Calculated properties

compound	space group	case	theory	result
Sc<sub>3</sub>GeN(100) surface	P4/mbm, tetragonal	6.1 Å thick film	r2SCAN	density of states within about 0.2 eV of the Fermi level 1.041 states/eV per atom
SnGe	Cm, monoclinic	Bi-for-Ge substitution (site 4 of 4), sublattice concentration 1/16	r2SCAN	lattice constant a 16.21 Å; lattice constant b 4.370 Å; lattice constant c 7.524 Å; mean distance from the doped site to its 4 nearest neighbours 2.881 Å; change in volume per atom 2.299 %
Zn<sub>3</sub>WZr<sub>4</sub>	P4/mmm, tetragonal	-	HSE06	calculated band gap 0.0 eV
Ti3NiGe2Si2	Pm	Mo substituting for Ti (6-fold site), 1 in 12	r2SCAN-L	density of states within about 0.4 eV of the Fermi level 0.558 states/eV per atom